Relaxed structures from a DFT study of S on Ge's site at the perfect screw dislocation in Ge (Fd-3m)

They can include metastable forms and reference structures, such as a clean host or a free molecule. Learned potentials proposed many of the starting structures, and made any amorphous part.

The defect in the dipole's cell (Ge575S), relaxed in r2SCAN:
576
Lattice="21.2816 -19.7002 2.0054 20.7081 19.7002 -2.014 0 0 16.0607" pbc="T T T"
Ge 30.177 10.258 -0.993
Ge 27.848 9.469 -0.769
Ge 13.866 6.91 -0.674
Ge 13.866 9.372 -0.749
Ge 25.542 6.183 -0.562
Ge 16.184 10.213 -0.594
Ge 23.18 10.283 -0.565
Ge 16.175 12.675 -0.56
Ge 25.486 13.589 -0.601
Ge 18.562 6.139 -0.496
Ge 20.878 6.982 -0.483
Ge 20.861 9.442 -0.526
Ge 23.165 12.745 -0.511
Ge 18.492 13.511 -0.474
Ge 18.6 3.681 -0.35
Ge 18.461 15.97 -0.333
Ge 20.767 16.823 -0.305
Ge 14.199 -0.471 0.047
Ge 16.46 0.381 -0.039
Ge 40.766 0.405 0.018
Ge 20.685 19.278 -0.041
Ge 5.826 0.469 0.094
Ge 33.418 0.359 0.199
Ge 25.779 -3.656 0.397
Ge 14.121 -2.934 0.373
Ge 5.71 2.917 0.379
Ge 36.056 3.643 0.443
Ge 28.111 -2.816 0.549
Ge 30.603 0.515 0.474
Ge 33.729 2.81 0.634
Ge 8.046 3.666 0.63
Ge 11.84 -3.87 0.672
Ge 8.046 6.146 0.727
Ge 30.456 -6.959 0.845
Ge 11.828 -6.289 0.754
Ge 31.362 6.984 0.896
Ge 10.359 9.422 0.989
Ge 31.362 9.443 0.965
Ge 9.474 -6.981 1.093
Ge 32.741 -6.044 1.137
Ge 10.362 6.953 1.078
Ge 32.727 -3.495 1.187
Ge 29.02 6.252 1.213
Ge 12.683 10.236 1.19
Ge 29.026 3.822 1.285
Ge 26.682 10.288 1.287
Ge 7.059 -2.775 1.447
Ge 12.759 2.798 1.398
Ge 15.056 6.106 1.379
Ge 17.363 9.405 1.429
Ge 24.356 9.468 1.424
Ge 26.674 12.758 1.353
Ge 14.996 13.508 1.426
Ge 15.079 3.645 1.539
Ge 22.053 6.167 1.532
Ge 17.376 6.944 1.482
Ge 24.371 7.006 1.453
Ge 19.681 10.243 1.479
Ge 19.664 12.702 1.526
Ge 21.978 13.545 1.521
Ge 4.744 -3.642 1.571
Ge 35.088 -2.86 1.575
Ge 26.747 2.904 1.584
Ge 10.757 -0.565 1.678
Ge 19.778 2.859 1.692
Ge 22.087 3.706 1.667
Ge 21.941 16.003 1.669
Ge 26.794 0.437 1.869
Ge 17.56 -0.449 2.028
Ge 24.491 -0.399 1.961
Ge 34.957 -0.411 1.966
Ge 2.267 0.436 1.998
Ge 12.978 0.371 1.962
Ge 19.865 0.405 1.97
Ge 37.289 0.405 2.029
Ge 6.966 -0.342 2.123
Ge 20.022 -16.84 2.293
Ge 22.332 -15.987 2.308
Ge 22.255 -3.694 2.293
Ge 17.606 -2.905 2.272
Ge 24.567 -2.845 2.333
Ge 22.314 -13.528 2.44
Ge 19.962 -6.995 2.437
Ge 22.278 -6.153 2.442
Ge 15.296 -3.748 2.382
Ge 37.256 2.849 2.39
Ge 4.536 3.735 2.391
Ge 17.652 -12.758 2.494
Ge 24.631 -12.689 2.511
Ge 17.649 -10.295 2.537
Ge 24.633 -10.228 2.54
Ge 19.968 -9.457 2.487
Ge 15.306 -6.204 2.525
Ge 15.328 -13.59 2.594
Ge 26.959 -6.925 2.609
Ge 10.625 -2.889 2.619
Ge 12.989 -9.485 2.747
Ge 26.951 -9.384 2.677
Ge 12.992 -7.036 2.748
Ge 29.329 -3.655 2.672
Ge 32.542 3.703 2.725
Ge 29.297 -6.128 2.8
Ge 9.2 3.002 2.764
Ge 32.544 6.157 2.846
Ge 30.177 10.275 3.029
Ge 9.099 0.593 3.052
Ge 30.153 0.635 3.074
Ge 33.954 -6.99 3.162
Ge 8.298 -6.126 3.172
Ge 11.551 6.112 3.156
Ge 8.313 -3.651 3.291
Ge 31.627 -2.827 3.31
Ge 30.2 3.046 3.264
Ge 11.556 3.641 3.307
Ge 13.873 6.938 3.335
Ge 27.856 7.016 3.28
Ge 13.861 9.408 3.252
Ge 27.85 9.478 3.272
Ge 16.186 10.221 3.416
Ge 23.175 10.276 3.447
Ge 16.171 12.682 3.446
Ge 25.48 13.576 3.402
Ge 18.553 6.133 3.515
Ge 25.538 6.194 3.458
Ge 20.872 6.975 3.527
Ge 20.856 9.436 3.486
Ge 23.16 12.737 3.501
Ge 18.489 13.518 3.539
Ge 36.26 -3.731 3.574
Ge 3.536 -2.84 3.64
Ge 16.274 2.821 3.607
Ge 25.563 3.733 3.58
Ge 38.573 -2.9 3.696
Ge 23.257 2.891 3.696
Ge 18.589 3.673 3.659
Ge 18.461 15.978 3.682
Ge 20.767 16.825 3.715
Ge 28.006 -0.33 3.908
Ge 3.364 -0.396 3.994
Ge 21.047 -0.418 3.996
Ge 38.517 -0.445 3.972
Ge 16.325 0.375 3.981
Ge 23.343 0.435 3.95
Ge 40.82 0.405 4.014
Ge 20.685 19.278 4.008
Ge 14.003 -0.485 4.096
Ge 33.984 0.392 4.112
Ge 5.626 0.455 4.073
Ge 23.51 -16.811 4.286
Ge 18.861 -16.015 4.34
Ge 18.776 -3.724 4.296
Ge 21.084 -2.873 4.266
Ge 18.797 -6.182 4.437
Ge 25.76 -3.642 4.408
Ge 14.118 -2.933 4.386
Ge 31.776 -0.55 4.402
Ge 5.706 2.917 4.394
Ge 18.834 -13.557 4.477
Ge 25.803 -13.508 4.521
Ge 21.15 -12.716 4.459
Ge 21.143 -10.256 4.496
Ge 23.462 -9.417 4.533
Ge 16.481 -7.019 4.52
Ge 23.458 -6.955 4.476
Ge 28.076 -2.779 4.519
Ge 36.066 3.662 4.462
Ge 16.484 -9.477 4.561
Ge 25.777 -6.111 4.569
Ge 11.783 -3.68 4.648
Ge 33.748 2.823 4.617
Ge 14.168 -12.764 4.651
Ge 28.127 -12.694 4.689
Ge 14.168 -10.312 4.707
Ge 28.129 -10.237 4.699
Ge 7.988 3.852 4.684
Ge 11.783 -6.158 4.756
Ge 7.999 6.27 4.757
Ge 30.458 -9.454 4.948
Ge 30.468 -6.994 4.87
Ge 31.353 6.98 4.915
Ge 10.364 9.415 5.006
Ge 31.356 9.441 4.981
Ge 9.467 -6.96 5.12
Ge 10.356 6.957 5.087
Ge 32.819 -6.286 5.185
Ge 32.839 -3.863 5.232
Ge 12.698 10.188 5.244
Ge 29.034 6.185 5.261
Ge 26.664 10.312 5.304
Ge 7.066 -2.817 5.429
Ge 12.77 2.76 5.445
Ge 29.028 3.718 5.364
Ge 15.052 6.098 5.391
Ge 17.359 9.405 5.444
Ge 24.348 9.468 5.44
Ge 26.657 12.769 5.373
Ge 22.045 6.169 5.546
Ge 17.374 6.94 5.499
Ge 24.36 7.008 5.471
Ge 19.681 10.243 5.494
Ge 19.662 12.705 5.541
Ge 15.012 13.48 5.458
Ge 21.982 13.548 5.537
Ge 4.746 -3.663 5.574
Ge 35.109 -2.927 5.602
Ge 26.712 2.921 5.608
Ge 15.088 3.628 5.558
Ge 9.064 0.546 5.696
Ge 19.769 2.86 5.703
Ge 22.076 3.71 5.68
Ge 21.944 16.009 5.687
Ge 26.81 0.468 5.892
Ge 17.56 -0.451 5.99
Ge 35.186 -0.471 6.011
Ge 6.843 -0.39 5.99
Ge 24.505 -0.391 5.995
Ge 19.85 0.405 5.952
Ge 12.864 0.327 6.126
Ge 2.276 0.433 6.069
Ge 37.439 0.383 6.053
Ge 20.04 -16.841 6.305
Ge 22.347 -15.996 6.32
Ge 22.253 -3.69 6.311
Ge 17.596 -2.905 6.277
Ge 15.29 -3.752 6.399
Ge 24.563 -2.84 6.354
Ge 37.274 2.828 6.391
Ge 4.534 3.732 6.405
Ge 22.323 -13.536 6.454
Ge 17.66 -12.746 6.51
Ge 24.639 -12.698 6.526
Ge 19.971 -9.45 6.505
Ge 19.963 -6.992 6.456
Ge 15.305 -6.209 6.532
Ge 22.278 -6.15 6.459
Ge 15.342 -13.579 6.619
Ge 17.653 -10.287 6.554
Ge 24.631 -10.24 6.554
Ge 26.947 -6.964 6.613
Ge 29.266 -3.681 6.645
Ge 9.198 2.869 6.63
Ge 12.98 -9.481 6.733
Ge 26.956 -9.429 6.683
Ge 12.982 -7.023 6.713
Ge 32.51 3.65 6.739
Ge 29.271 -6.15 6.799
Ge 10.628 -3.016 6.783
Ge 32.525 6.124 6.852
Ge 31.729 -0.633 6.988
Ge 30.172 10.267 7.044
Ge 10.73 -0.607 7.065
Ge 33.987 -7.065 7.241
Ge 8.277 -6.121 7.198
Ge 31.621 -3.051 7.162
Ge 11.529 6.101 7.166
Ge 8.274 -3.652 7.34
Ge 11.514 3.629 7.291
Ge 27.834 7.044 7.27
Ge 13.871 9.356 7.282
Ge 27.838 9.492 7.272
Ge 30.19 2.898 7.364
Ge 13.869 6.898 7.356
Ge 16.185 10.206 7.44
Ge 25.485 13.586 7.432
Ge 18.562 6.139 7.534
Ge 25.527 6.196 7.474
Ge 20.879 6.979 7.549
Ge 20.859 9.44 7.505
Ge 23.179 10.281 7.467
Ge 16.175 12.669 7.479
Ge 23.163 12.744 7.521
Ge 36.284 -3.762 7.595
Ge 3.552 -2.845 7.65
Ge 16.294 2.831 7.636
Ge 25.543 3.739 7.611
Ge 18.49 13.509 7.563
Ge 38.582 -2.911 7.725
Ge 23.238 2.892 7.712
Ge 18.603 3.681 7.683
Ge 18.455 15.968 7.712
Ge 20.762 16.82 7.736
Ge 38.534 -0.46 8.037
Ge 3.492 -0.398 8.03
Ge 20.989 -0.421 8.006
Ge 27.82 -0.4 8.006
Ge 33.837 0.318 7.954
Ge 16.47 0.385 7.992
Ge 23.286 0.435 7.952
Ge 20.666 19.272 8.024
Ge 14.206 -0.469 8.078
Ge 40.808 0.403 8.059
Ge 5.817 0.465 8.13
Ge 30.023 0.564 8.238
Ge 23.507 -16.81 8.315
Ge 18.869 -16.017 8.35
Ge 18.761 -3.723 8.308
Ge 21.067 -2.876 8.278
Ge 25.743 -3.675 8.419
Ge 14.123 -2.932 8.404
Ge 5.704 2.913 8.411
Ge 18.838 -13.56 8.488
Ge 25.804 -13.511 8.545
Ge 21.152 -12.722 8.47
Ge 21.142 -10.264 8.509
Ge 23.458 -9.427 8.546
Ge 16.468 -7.024 8.537
Ge 23.448 -6.968 8.49
Ge 18.784 -6.183 8.452
Ge 28.057 -2.831 8.546
Ge 36.067 3.629 8.456
Ge 16.474 -9.483 8.577
Ge 25.767 -6.137 8.576
Ge 33.754 2.763 8.587
Ge 14.148 -12.764 8.664
Ge 14.147 -10.296 8.719
Ge 28.121 -10.229 8.743
Ge 11.841 -3.867 8.703
Ge 8.041 3.658 8.661
Ge 28.119 -12.68 8.756
Ge 11.829 -6.285 8.786
Ge 8.041 6.136 8.758
Ge 30.456 -6.998 8.873
Ge 31.354 6.979 8.927
Ge 30.458 -9.461 8.962
Ge 10.354 9.402 9.022
Ge 31.36 9.441 8.996
Ge 9.473 -6.974 9.126
Ge 10.358 6.938 9.11
Ge 32.79 -6.244 9.195
Ge 32.818 -3.794 9.216
Ge 12.692 10.175 9.246
Ge 28.999 3.854 9.333
Ge 29.004 6.276 9.256
Ge 26.68 10.291 9.332
Ge 12.759 2.799 9.43
Ge 15.055 6.109 9.418
Ge 26.674 12.76 9.39
Ge 7.057 -2.776 9.479
Ge 17.377 6.942 9.516
Ge 24.369 7.008 9.496
Ge 17.362 9.401 9.465
Ge 24.354 9.469 9.46
Ge 19.68 10.241 9.513
Ge 14.993 13.485 9.477
Ge 4.742 -3.645 9.604
Ge 35.103 -2.946 9.604
Ge 26.72 2.914 9.615
Ge 15.079 3.647 9.574
Ge 22.053 6.166 9.569
Ge 19.663 12.7 9.562
Ge 21.977 13.543 9.555
Ge 10.76 -0.562 9.708
Ge 19.779 2.859 9.731
Ge 22.088 3.705 9.713
Ge 21.939 16.001 9.706
Ge 26.643 0.449 9.945
Ge 34.996 -0.496 9.961
Ge 24.385 -0.401 10.019
Ge 2.252 0.43 10.05
Ge 12.982 0.372 9.993
Ge 19.869 0.405 10.019
Ge 37.3 0.37 10.048
Ge 17.562 -0.448 10.068
Ge 6.964 -0.343 10.156
Ge 20.032 -16.842 10.325
Ge 22.337 -15.99 10.341
Ge 22.235 -3.704 10.32
Ge 17.607 -2.906 10.306
Ge 15.296 -3.749 10.414
Ge 24.536 -2.851 10.355
Ge 37.245 2.822 10.412
Ge 4.531 3.728 10.426
Ge 22.314 -13.533 10.471
Ge 17.653 -12.763 10.52
Ge 24.629 -12.698 10.541
Ge 19.964 -9.462 10.516
Ge 19.954 -7.002 10.467
Ge 22.268 -6.161 10.47
Ge 15.332 -13.602 10.617
Ge 17.646 -10.301 10.566
Ge 24.626 -10.239 10.57
Ge 26.94 -6.95 10.63
Ge 15.306 -6.206 10.557
Ge 10.627 -2.887 10.649
Ge 26.942 -9.404 10.703
Ge 29.275 -3.697 10.666
Ge 32.555 3.647 10.712
Ge 12.987 -9.488 10.778
Ge 12.991 -7.037 10.78
Ge 29.274 -6.163 10.812
Ge 30.076 0.578 10.802
Ge 9.199 3.002 10.795
Ge 32.546 6.117 10.854
Ge 9.1 0.593 11.082
Ge 30.178 10.273 11.061
Ge 33.973 -7.076 11.232
Ge 8.298 -6.122 11.205
Ge 31.633 -3.046 11.176
Ge 30.222 2.969 11.237
Ge 11.55 6.109 11.191
Ge 8.314 -3.649 11.322
Ge 11.554 3.639 11.34
Ge 27.865 7.005 11.335
Ge 13.861 9.4 11.314
Ge 27.854 9.472 11.316
Ge 13.873 6.932 11.384
Ge 25.481 13.577 11.437
Ge 25.542 6.19 11.5
Ge 20.856 9.434 11.519
Ge 16.187 10.215 11.455
Ge 23.175 10.275 11.482
Ge 16.172 12.675 11.492
Ge 23.162 12.736 11.534
Ge 36.246 -3.752 11.631
Ge 16.274 2.82 11.643
Ge 25.578 3.73 11.634
Ge 18.554 6.131 11.55
Ge 20.871 6.974 11.563
Ge 18.487 13.517 11.577
Ge 38.552 -2.909 11.744
Ge 3.535 -2.841 11.674
Ge 23.269 2.887 11.743
Ge 18.589 3.671 11.696
Ge 18.451 15.978 11.723
Ge 20.759 16.825 11.75
Ge 31.795 -0.715 11.89
Ge 28.004 -0.354 11.88
Ge 3.366 -0.398 12.034
Ge 16.325 0.374 12.018
Ge 23.348 0.434 12.041
Ge 20.667 19.278 12.044
Ge 14.002 -0.486 12.129
Ge 38.415 -0.459 12.061
Ge 21.049 -0.419 12.061
Ge 33.948 0.369 12.095
Ge 40.75 0.392 12.08
Ge 5.627 0.455 12.109
Ge 23.503 -16.817 12.324
Ge 18.778 -3.727 12.331
Ge 21.087 -2.876 12.305
Ge 18.85 -16.03 12.368
Ge 25.737 -3.659 12.415
Ge 14.119 -2.933 12.419
Ge 5.706 2.917 12.428
Ge 18.827 -13.569 12.505
Ge 21.143 -12.726 12.489
Ge 21.136 -10.265 12.526
Ge 23.447 -6.966 12.503
Ge 18.796 -6.186 12.469
Ge 28.046 -2.8 12.523
Ge 36.053 3.644 12.485
Ge 25.797 -13.516 12.553
Ge 16.481 -9.484 12.59
Ge 23.455 -9.428 12.562
Ge 16.48 -7.024 12.552
Ge 25.764 -6.126 12.59
Ge 33.733 2.81 12.638
Ge 14.165 -12.78 12.672
Ge 28.121 -12.705 12.721
Ge 14.166 -10.324 12.735
Ge 28.118 -10.25 12.728
Ge 11.783 -3.68 12.679
Ge 7.988 3.854 12.717
Ge 11.783 -6.159 12.786
Ge 7.999 6.273 12.789
Ge 30.438 -7.016 12.894
Ge 31.366 6.96 12.93
Ge 30.448 -9.471 12.975
Ge 10.359 9.424 13.04
Ge 31.36 9.426 13.003
Ge 10.355 6.963 13.12
Ge 9.467 -6.96 13.15
Ge 32.788 -6.322 13.213
Ge 32.807 -3.905 13.203
Ge 29.071 6.114 13.287
Ge 12.682 10.225 13.291
Ge 26.666 10.31 13.338
Ge 29.109 3.614 13.4
Ge 15.053 6.093 13.431
Ge 26.659 12.768 13.406
Ge 7.069 -2.816 13.46
Ge 12.769 2.759 13.477
Ge 17.374 6.938 13.532
Ge 24.363 7.006 13.507
Ge 17.362 9.401 13.478
Ge 24.351 9.467 13.473
Ge 19.682 10.242 13.526
Ge 15 13.496 13.491
Ge 4.75 -3.663 13.606
Ge 35.042 -2.929 13.642
Ge 26.766 2.891 13.644
Ge 15.086 3.625 13.593
Ge 22.047 6.168 13.58
Ge 19.668 12.704 13.571
Ge 21.985 13.549 13.566
Ge 9.068 0.547 13.725
Ge 19.773 2.859 13.739
Ge 22.082 3.709 13.718
Ge 21.95 16.009 13.713
S 30.986 -0.851 14.045
Ge 17.558 -0.454 14.03
Ge 6.85 -0.389 14.02
Ge 19.847 0.404 14.001
Ge 26.988 0.451 13.98
Ge 24.619 -0.387 14.056
Ge 37.211 0.349 14.148
Ge 2.266 0.434 14.102
Ge 34.855 -0.492 14.169
Ge 12.859 0.326 14.157
Ge 20.016 -16.852 14.342
Ge 22.272 -3.686 14.344
Ge 17.599 -2.907 14.311
Ge 22.329 -16.006 14.354
Ge 15.291 -3.754 14.432
Ge 24.592 -2.838 14.389
Ge 37.224 2.81 14.437
Ge 4.534 3.736 14.437
Ge 22.311 -13.546 14.486
Ge 17.653 -12.754 14.537
Ge 19.97 -9.452 14.535
Ge 19.967 -6.991 14.487
Ge 22.285 -6.148 14.491
Ge 15.335 -13.591 14.643
Ge 24.629 -12.708 14.558
Ge 17.651 -10.292 14.584
Ge 24.619 -10.25 14.585
Ge 26.923 -6.983 14.64
Ge 15.306 -6.211 14.563
Ge 29.168 -3.734 14.649
Ge 26.944 -9.443 14.712
Ge 12.982 -7.027 14.742
Ge 9.201 2.871 14.661
Ge 12.982 -9.487 14.761
Ge 29.242 -6.186 14.829
Ge 10.628 -3.017 14.813
Ge 32.55 3.684 14.786
Ge 32.546 6.148 14.879
Ge 31.474 -2.941 14.969
Ge 10.728 -0.609 15.096
Ge 8.278 -6.122 15.228
Ge 11.53 6.107 15.197
Ge 33.957 -7.009 15.296
Ge 11.514 3.633 15.323
Ge 27.856 7.012 15.284
Ge 8.275 -3.653 15.37
Ge 30.299 2.811 15.435
Ge 36.247 -3.744 15.635
Ge 25.574 3.723 15.635
Ge 3.556 -2.842 15.677
Ge 16.293 2.826 15.665
Ge 23.261 2.887 15.739
Ge 38.556 -2.906 15.757
Ge 21.024 -0.419 16.036
Ge 23.34 0.43 15.983
Ge 38.469 -0.452 16.063
Ge 3.504 -0.394 16.051
Ge 28.219 -0.373 16.084
Ge 23.504 -16.809 16.345
Ge 18.772 -3.719 16.339
Ge 21.083 -2.873 16.311
Ge 18.835 -16.037 16.384
Ge 18.821 -13.573 16.52
Ge 21.141 -12.728 16.501
Ge 21.139 -10.266 16.54
Ge 23.459 -6.96 16.523
Ge 18.791 -6.178 16.482
Ge 25.807 -13.505 16.577
Ge 16.481 -9.476 16.606
Ge 23.459 -9.424 16.578
Ge 16.474 -7.018 16.568
Ge 25.782 -6.124 16.611
Ge 14.163 -12.75 16.692
Ge 14.155 -10.286 16.748
Ge 28.123 -12.668 16.788
Ge 28.126 -10.212 16.776
Ge 30.465 -9.431 16.994
